mBEEF gives MgHfPt<sub>2</sub>As<sub>2</sub> (I-42d) (remark: doubtful: it includes the strain energy of another functional's geometry) a formation energy per atom of -0.96 eV per atom.

HSE06 gives Te substituting for Mg in zinc-blende MgSe (F-43m) (1 in 27) a computed largest energy gap near the Fermi level of 2.019 eV and a computed HOMO-LUMO gap of 2.019 eV. Experiment gives undoped MgSe (zincblende, F-43m) a band gap of 4.0 eV.

r2SCAN gives a neutral selenium interstitial in Hg<sub>2</sub>SeTe (R3m) (vs. pure elements, 32 atoms/cell) a formation energy E<sub>f</sub> of 0.82 eV.

PBEsol predicts that a neutral Al interstitial in Ga2AlN3 (P31m) (36-atom cell, from the pure elements) has a formation energy E<sub>f</sub> of 7.85 eV.

PBEsol+DMFT predicts that Co<sub>2</sub>TeO<sub>3</sub>Cl<sub>2</sub> (P2<sub>1</sub>/m) has a largest paramagnetic-state d-shell local moment at long times of 2.861 μ_B and a maximum instantaneous local moment of a d shell of 2.888 μ_B.

optPBE-vdW predicts that a neutral Ru vacancy in Ru2BiO6 (P-31m) (27-atom cell, from the pure elements) (remark: doubtful: it includes the strain energy of another functional's geometry) has a formation energy E<sub>f</sub> of 3.07 eV.

r2SCAN predicts that Ge incorporated on the Sb sublattice (site 4 of 6) in a sheet of Sb2SSeTe (1/18 substitution) (remark: doubtful: the cells may differ in a second way, such as a distortion that only some of them made, so their differences needn't come from the stated change) has an energy of substitution of 0.25 eV.

PBEsol gives a silver substitutional on indium in GdInO<sub>3</sub> (P6<sub>3</sub>cm) (on 1 of 6 sublattice sites) an a-axis length of 6.355 angstrom, a c lattice constant of 12.17 angstrom, an average bond length at the dopant site (5 nearest neighbors) of 2.123 angstrom and a relative change in volume per atom of -0.359 %.

r2SCAN gives a neutral vacancy on the nitrogen sublattice (next to 4 Ti) in HfTi<sub>2</sub>N<sub>4</sub> (Cmcm) (cell size N<sub>atoms</sub> = 42) an average outward displacement of the defect's nearest neighbors of 0.141 angstrom and a largest displacement of a host atom of 0.144 angstrom.

MACE-MPA-0 (machine-learned potential) predicts that Ga<sub>3</sub>Al<sub>2</sub>P<sub>5</sub> (Imm2) has a mean atomic volume of 20.8 Å3/atom.

r2SCAN-L gives a neutral Cu-on-Ru antisite in Y2Ru3Cu (R-3m) (24-atom cell) a density of states within about 0.4 eV of the Fermi energy of 0.903 states/eV per atom.

PBEsol predicts that a phosphorus substitutional on sulfur (next to 1 Be and 3 Zn) in BeCdZn<sub>2</sub>S<sub>4</sub> (R3m) (on 1 of 16 sublattice sites) has an energy of substitution of 2.43 eV.

PBEsol predicts that Al substituting for Fe (site 2 of 4) in TaNb3Fe8 (R3m) (1 in 32) has a density of states within about 0.4 eV of the Fermi energy of 1.298 states/eV per atom, a spin polarization around the Fermi energy of -4.93 %, a total spin magnetic moment of the cell of 28.05 μ_B and a largest atomic spin magnetic moment of 1.188 μ_B.

PBEsol predicts that a neutral hydrogen interstitial in ScGaAlN<sub>3</sub> (Cmc2<sub>1</sub>) (vs. pure elements, 24 atoms/cell) has a formation energy E<sub>f</sub> of 1.57 eV.

MS1 gives MnFeSi (P3m1) (remark: not the ground state) a largest atomic spin magnetic moment of 2.098 μ_B.

HSE06 predicts that CsNaZnS<sub>2</sub> (C2/c) has a mean atomic volume of 26.7 Å3/atom.

HSE06 gives a RbAlSbH(11-20) slab (R3m) (8.7 Å thick) a computed minimum vertical band gap of 1.808 eV.

HSE06 gives a CaNbBi<sub>2</sub>O<sub>8</sub>(010) slab (Cmmm) (7.1 Å thick) (remark: doubtful: it includes the strain energy of another functional's geometry) a surface formation energy of 0.43 J/m^2.

HSE06 gives a LaSc<sub>2</sub>Rh<sub>9</sub>(100) slab (C2/m) (4.2 Å thick) a work function φ of 4.24 eV.

PBEsol predicts that a Ba<sub>2</sub>AuO<sub>2</sub>Br(11-20) slab (R-3m) (4.3 Å thick) has an ionization potential (IP) of 3.47 eV.

r2SCAN gives an antimony substitutional on silicon in Mg<sub>2</sub>YSi<sub>2</sub> (P2/m) (on 1 of 12 sublattice sites) a density of states within about 0.4 eV of the Fermi energy of 0.323 states/eV per atom.

HISS+SOC predicts that a Pb<sub>3</sub>Sn<sub>2</sub>S<sub>4</sub>Se(100) slab (I4mm) (8.3 Å thick) (remark: doubtful: the cells may differ in a second way, such as a distortion that only some of them made, so their differences needn't come from the stated change) has an electron affinity χ of 3.63 eV.

HSE06 gives an Y<sub>2</sub>NiIn(110) slab (P4/mmm) (9.6 Å thick) (remark: doubtful: it includes the strain energy of another functional's geometry) a surface formation energy of 0.96 J/m^2.

OFR2 predicts that a PdAu<sub>2</sub>In(100) slab (I-4m2) (10.3 Å thick) (remark: doubtful) has a density of states within about 0.2 eV of the Fermi energy of 0.459 states/eV per atom.

r2SCAN+D3(BJ) predicts that a sheet of HfSSe (C2/m) (3 layers) has a m<sub>h</sub>* (harmonic average over directions) of 0.213 mₑ.

HSE06 predicts that a Sc<sub>5</sub>Si<sub>3</sub>(101) slab (I4/mcm) (11.9 Å thick) has a computed band gap of 0.00 eV. As measured, bulk Sc5Si3 (P63/mcm) has a band gap of 0 eV (metallic, no gap).

r2SCAN+rVV10 gives a sheet of SbAsO3 (P21/c) (3 layers) an electron affinity χ of 2.07 eV.

LDA gives a gallium substitutional on tungsten (site 2 of 3) in TaW<sub>3</sub>Se<sub>6</sub>Te<sub>2</sub> (Pmm2) (on 1 of 6 sublattice sites) a density of states within about 0.4 eV of the Fermi energy of 0.541 states/eV per atom.

PBEsol predicts that a silicon substitutional on germanium in TiRuGe (Pnma) (on 1 of 8 sublattice sites) has a density of states within about 0.4 eV of the Fermi energy of 0.590 states/eV per atom.

r2SCAN+SOC gives a CaCu<sub>2</sub>Ge(10-10) slab (P6<sub>3</sub>/mmc) (10.7 Å thick) (remark: doubtful: it includes the strain energy of another functional's geometry) a surface formation energy of 1.31 J/m^2.

r2SCAN predicts that Mn<sub>6</sub>CoGe (C2/m) (remark: doubtful) has a density of states within about 0.4 eV of the Fermi energy of 0.468 states/eV per atom, a spin polarization around the Fermi energy of 45.42 % and a largest atomic spin magnetic moment of 3.397 μ_B.

WC predicts that NaCuTiF<sub>6</sub> (P312) (remark: doubtful: it includes the strain energy of another functional's geometry) has a formation energy per atom of -2.75 eV per atom.